Calculated properties

HfSSe2TaTe in Pm, SL with (m, n) = (2, 2) by r2SCAN+rVV10 → average DOS within approximately ±0.4 eV of the Fermi level 0.427 states/eV per atom
Cr in Im-3m by SCAN → average DOS within approximately ±0.4 eV of the Fermi level 0.643 states/eV per atom
intermetallic BaNiSn in C2/m by PBEsol → average DOS within approximately ±0.4 eV of the Fermi level 0.553 states/eV per atom
Ba2ScBiN6 in P4/mmm, 2 + 2 superlattice by PBEsol → average DOS within approximately ±0.4 eV of the Fermi level 0.997 states/eV per atom
FePtNiCu in I-4m2 by PBEsol → average DOS within approximately ±0.4 eV of the Fermi level 0.641 states/eV per atom, spin polarisation in the vicinity of the Fermi level -33.81 %, maximum atom-resolved spin moment 2.941 Bohr magnetons
intermetallic FeCo2Ni2 in P4/m, SL with (m, n) = (1, 1) by AM05+SOC → average DOS within approximately ±0.4 eV of the Fermi level 1.079 states/eV per atom, maximum atom-resolved spin moment 2.640 Bohr magnetons, highest atom-resolved orbital moment mL in absolute value 0.075 Bohr magnetons
WC-type MoN by r²SCAN → average DOS within approximately ±0.4 eV of the Fermi level 0.549 states/eV per atom
intermetallic Fe2CoPt in I4/mmm by WC → average DOS within approximately ±0.4 eV of the Fermi level 1.094 states/eV per atom, spin polarisation in the vicinity of the Fermi level -32.57 %, maximum atom-resolved spin moment 2.697 Bohr magnetons
intermetallic Pt3Cu2 in R-3m by r²SCAN → average DOS within approximately ±0.4 eV of the Fermi level 0.764 states/eV per atom
lutetium tantalum nitride (LuTaN2) in P6_3/mmc by PBEsol → average DOS within approximately ±0.4 eV of the Fermi level 0.035 states/eV per atom
intermetallic Co2Ir2Rh in P4/n, SL with (m, n) = (2, 2) by PBEsol → average DOS within approximately ±0.4 eV of the Fermi level 1.276 states/eV per atom, spin polarisation in the vicinity of the Fermi level -9.90 %, maximum atom-resolved spin moment 1.487 Bohr magnetons
tin antimonide (SnSb) in Pmna, SL with (m, n) = (2, 2) by HSE06 → average DOS within approximately ±0.4 eV of the Fermi level 0.410 states/eV per atom